First-principles data

crystal & symmetry & case & functional & result \\
\hline
orthorhombic WMnAl$_2$O$_8$ (010) surface & Cmmm & film thickness 9.7 Å & HSE06 & largest on-site spin moment 2.776 Bohr magnetons \\
MnBiVO$_5$ & P1, no. 1 & - & PBEsol+DMFT & largest local d moment surviving at long times in the paramagnet 4.822 Bohr magnetons; largest instantaneous d-shell moment m$_{inst}$ 4.841 Bohr magnetons \\
ZrZn$_3$ & P6$_3$/mmc, no. 194 & (0001) facet, 4.3 Å thick & LDA & work function φ 4.59 eV \\
SrGeS$_3$ & Pm$\bar{3}$m, no. 221 & - & SevenNet-l3i5 (machine-learned potential) & polycrystalline longitudinal sound velocity 5.199 km/s; transverse elastic wave velocity in the polycrystal 2.800 km/s; Debye temperature Θ$_D$ from the average sound velocity 328.5 K \\
chalcopyrite CuBSe$_2$ & - & (110) facet, 9.3 Å thick & PBEsol & surface formation energy 0.35 J m⁻² \\
ScHfNi & Pnma & (001) surface, 7.6 Å film & PBEsol & average DOS within approximately ±0.2 eV of the Fermi level 1.158 states/eV per atom \\
Ir$_2$In$_3$ & - & film with its surfaces parallel to the (0001) planes, thickness ≈ 11 Å, Ga substituted for the outermost In & HSE06 & average DOS within approximately ±0.2 eV of the Fermi level 0.385 states/eV per atom \\
CaLa2O2 & I4/mmm & - & r2SCAN & lattice parameter a 4.131 angstrom; c lattice constant 18.32 angstrom; crystal density 3.717 g/cm3; mean NN distance 2.728 angstrom; shortest interatomic distance d$_{min}$ 2.377 angstrom \\